{"formula": "NbAu3", "sg": "P63/mmc", "xc": "r2SCAN+SOC", "DOS near EF (about ±0.2 eV) [states/eV per atom]": 0.904}
{"formula": "CsCl-type AuMg", "case": "+2.25% biaxial strain parallel to (001)", "xc": "AM05", "DOS near EF (about ±0.2 eV) [states/eV per atom]": 0.284, "mean Fermi speed [10⁵ m/s]": 13.36}
{"formula": "V₃Mo₂", "sg": "R3̄m", "case": "12 GPa", "xc": "DFT (PBEsol)", "DOS near EF (about ±0.2 eV) [states/eV per atom]": 0.788}
{"formula": "CuSnP₂", "sg": "I4̄2d", "xc": "DFT (PBEsol)", "DOS near EF (about ±0.2 eV) [states/eV per atom]": 0.484, "GH [GPa]": 18.84, "aggregate Young's modulus Y (VRH) [GPa]": 52.53, "C11 [GPa]": 92.41, "C12 [GPa]": 80.28, "C13 [GPa]": 73.19}
{"formula": "HfV₂WN₄", "sg": "Pmm2", "case": "in the unit cell of HfNb₂WN₄", "xc": "DFT (PBEsol)", "DOS near EF (about ±0.2 eV) [states/eV per atom]": 0.441}
{"formula": "Hf2InN", "sg": "R3m", "xc": "MS-B86bl", "DOS near EF (about ±0.2 eV) [states/eV per atom]": 0.366, "mean Fermi speed [10⁵ m/s]": 4.797}
{"formula": "ScZr₄Mg", "sg": "Cmmm", "xc": "HSE12s", "DOS near EF (about ±0.2 eV) [states/eV per atom]": 0.819}
{"formula": "B2 CoGa", "sg": "Pm-3m", "case": "+2.25% shear strain between [001] and [110]", "xc": "DFT (r2SCAN)", "DOS near EF (about ±0.2 eV) [states/eV per atom]": 0.628, "mean Fermi speed [10⁵ m/s]": 2.620, "energy difference ΔE with respect to the unstrained lattice [meV/atom]": 2.244, "shear component of the stress tensor [GPa]": 2.782}
{"formula": "Mo3TiC2Sn2", "sg": "P3m1", "xc": "DFT (PBEsol)", "remark": "doubtful: the average over energy may be far from the value at the Fermi level itself, and can even change the other way", "DOS near EF (about ±0.2 eV) [states/eV per atom]": 0.535}
{"formula": "Ca2Rh3Ni", "sg": "R-3m", "xc": "hybrid DFT (HSE06)", "DOS near EF (about ±0.2 eV) [states/eV per atom]": 0.569}
{"formula": "L12 Fe₃Pt", "case": "(110)-plane biaxial strain: +2.4%, cell clamped out of plane", "xc": "TM", "DOS near EF (about ±0.2 eV) [states/eV per atom]": 1.020, "mean Fermi speed [10⁵ m/s]": 3.110, "spin polarisation near the Fermi level [%]": -69.41, "largest local magnetic moment (spin contribution) [μ_B]": 2.827, "energy difference ΔE with respect to the unstrained lattice [meV/atom]": 16.49, "half-trace of the in-plane stress tensor (compression negative) [GPa]": 8.328, "experimental value": "unstrained Fe3Pt (Cu3Au type, Pm-3m): ordered moment = 2.7 μB (for Fe, 4.2 K, atomically ordered)"}
{"formula": "Hf₂NbPt", "sg": "Fm3̄m", "xc": "AM05+SOC", "DOS near EF (about ±0.2 eV) [states/eV per atom]": 1.111}
{"formula": "Nb₄GeSn₃", "sg": "P4̄3m", "xc": "SCAN", "DOS near EF (about ±0.2 eV) [states/eV per atom]": 1.179}
{"formula": "RhPb₂", "sg": "I4/mcm", "case": "in the unit cell of RhSn₂", "xc": "DFT (PBEsol)", "DOS near EF (about ±0.2 eV) [states/eV per atom]": 0.445}
{"formula": "TiCu₂Al", "sg": "Fm3̄m", "case": "under uniaxial strain of +3% in the [110] direction", "xc": "DFT (r2SCAN)", "DOS near EF (about ±0.2 eV) [states/eV per atom]": 0.407, "mean Fermi speed [10⁵ m/s]": 5.145, "energy difference ΔE with respect to the unstrained lattice [meV/atom]": 6.038, "uniaxial stress σ (positive in tension) [GPa]": 5.328}
{"formula": "MgIrGa", "sg": "I4mm", "xc": "optB88-vdW", "DOS near EF (about ±0.2 eV) [states/eV per atom]": 0.398, "mean Fermi speed [10⁵ m/s]": 3.496}
{"formula": "Nb₅Ga", "sg": "P2/m", "case": "under uniaxial strain of +1.5% in the [100] direction", "xc": "optB88-vdW", "DOS near EF (about ±0.2 eV) [states/eV per atom]": 0.865, "energy difference ΔE with respect to the unstrained lattice [meV/atom]": 1.308, "uniaxial stress σ (positive in tension) [GPa]": 1.821}
{"formula": "LaAlSi", "sg": "P6̄m2", "case": "in the unit cell of LaAlGe", "xc": "AM05+SOC", "DOS near EF (about ±0.2 eV) [states/eV per atom]": 0.196}
{"formula": "ZrAu2", "sg": "I4/mmm", "xc": "OFR2", "DOS near EF (about ±0.2 eV) [states/eV per atom]": 0.552, "mean Fermi speed [10⁵ m/s]": 2.537}
{"formula": "Sc₂ZrN₃", "sg": "I4/mmm", "xc": "hybrid DFT (HSE06)", "DOS near EF (about ±0.2 eV) [states/eV per atom]": 0.151}
{"formula": "In₃NAsSb", "sg": "P3m1", "case": "under uniaxial strain of +1% in the [11̄00] direction", "xc": "DFT (PBEsol)", "DOS near EF (about ±0.2 eV) [states/eV per atom]": 0.185, "energy difference ΔE with respect to the unstrained lattice [meV/atom]": 0.196, "uniaxial stress σ (positive in tension) [GPa]": 0.344}
{"formula": "Zr3Nb3Ir2", "sg": "Pmm2", "xc": "DFT (PBEsol)", "DOS near EF (about ±0.2 eV) [states/eV per atom]": 0.822, "GH [GPa]": 64.06, "aggregate Young's modulus Y (VRH) [GPa]": 173.0, "Hill-averaged Poisson ratio": 0.350, "longitudinal wave velocity of the polycrystalline aggregate [km/s]": 5.044, "transverse acoustic velocity vT in polycrystalline form [km/s]": 2.423}
{"formula": "cubic perovskite BaMoO₃", "case": "+3.6% biaxial strain parallel to (001)", "xc": "LDA (VWN)", "DOS near EF (about ±0.2 eV) [states/eV per atom]": 0.426}
{"formula": "TiWCu", "sg": "P4/nmm", "case": "+1.2% biaxial strain in the (110) plane", "xc": "hybrid DFT (HSE06)", "DOS near EF (about ±0.2 eV) [states/eV per atom]": 0.396}